Simulation summary

rhombohedral CoNi4(10-11) slab (space group R-3m, No. 166), 8.5 Å thick / DFT (r2SCAN) / net moment: 0.97 μB per atom
monoclinic Rb2FeI4 (space group P21, No. 4), neutral vacant Rb site (Va_Rb) (7-fold site), 28-atom supercell / DFT (r2SCAN) / calculated widest gap near the Fermi level: 0.909 eV / calculated gap between filled and empty levels: 0.000 eV
tetragonal ZrTa2WC4 (space group I-4m2, No. 119), neutral vacant W site (Va_W), 32-atom supercell, referenced to the pure elements / vdW-DF2 (remark: doubtful: it includes the strain energy of another functional's geometry) / defect formation energy: 1.10 eV
orthorhombic Ti3Ta2NbGe4 (space group Amm2, No. 38) / OFR2 (remark: doubtful: it includes the strain energy of another functional's geometry) / energy of formation: -0.59 eV per atom